GGA-PBEsol predicts that the band of the rock of CH2 bonded to two C (mixed with the C-C stretch of CH2 bonded to two C; the 3rd highest in wavenumber of 5 such; one mode per cell) at the reacting site after the step O-H* + Ir(EtCp)(cod) → O-Ir(cod)* + EtCpH (cod = 1,5-cyclooctadiene) on α-cristobalite SiO2(101) surface with 4.9 single silanol groups per nm² (supercell cross-section 1.6 nm²) (remark: not checked against measurements; another conformer than in r2SCAN+rVV10; the product may have lower forms; rough, from few k-points) has an integrated IR absorption intensity per cell, summed over both in-plane polarisations of 7.6 km/mol. r2SCAN+rVV10 gives the band of the Si-H stretch of SiH bonded to two Ge and Si (one mode per cell) at the reacting site after the step SiH2* → SiH* + H* (bridging neighbouring atoms of two dimers in one row (Ge and Ge)) on otherwise pristine 2×1-reconstructed silicon (001) surface (supercell cross-section 2.4 nm²) (remark: not checked against measurements; the product may have lower forms) a surface-normal component of the infrared intensity per cell of 2.9 km/mol.